Task: estimate the HSE06 ΔSCF on r²SCAN+rVV10 geometries result for a surface N atom (bonded to 2 H and 2 Si; donating 2 H bonds to O; 1.3 Å below the adsorbate-free surface's top heavy atom) beside intact adsorbed AlMe2Cl on β-Si₃N₄(0001) surface with 6.0 OH and 6.0 NH groups per nm² (coverage 0.67 × 10¹⁴ cm⁻²) (remark: its lab check passed, but had no case like this; the surface is metastable, as it has a lower form; a bond of the surface opens).
Answer: BE(N 1s) relative to E_vac of the surface prior to adsorption (single-line experimental calibration) 405.42 eV and ΔE_B(N 1s) relative to the substrate line 2.52 eV